Simulation summary

With DFT (r2SCAN), we obtain for HfCoNiAl (F-43m) a formation enthalpy of -0.60 eV per atom.

With r²SCAN+rVV10, we obtain for monoclinic C₈H₁₄O₁₀ (P2₁/c) a formation enthalpy of -0.81 eV per atom.

With DFT (r2SCAN), we obtain for tetragonal Ga₂ZnNi₅ (I4/mmm) a formation enthalpy of -0.25 eV per atom.

Calculations on tetragonal In₅IrZr (P4/mmm) with DFT (r2SCAN) yield a formation enthalpy of -0.32 eV per atom.

With DFT (r2SCAN), we obtain for rhombohedral NiFe₂V (R3̄m) a formation enthalpy of -0.04 eV per atom.

With DFT (r2SCAN), we obtain for hexagonal SnPtCe (P6̄2m) a formation enthalpy of -1.12 eV per atom.

Calculations on rhombohedral ZnAuAgBa (R3m) with DFT (r2SCAN) yield a formation enthalpy of -0.43 eV per atom.

With DFT (r2SCAN), we obtain for rhombohedral In₃Pd₄ (R3̄) a formation enthalpy of -0.56 eV per atom.

With r²SCAN+rVV10, we obtain for monoclinic BiAgCsBr₅ (C2/c) a formation enthalpy of -1.02 eV per atom.

Calculations on Sc4MgRh2 (R-3m) with DFT (r2SCAN) yield a formation enthalpy of -0.56 eV per atom.

Calculations on cubic Fe₄MnHf (F4̄3m) with DFT (r2SCAN) yield a formation enthalpy of -0.13 eV per atom.

With DFT (r2SCAN), we obtain for rhombohedral SrCs₂P₂O₆ (R3̄m) a formation enthalpy of -2.63 eV per atom.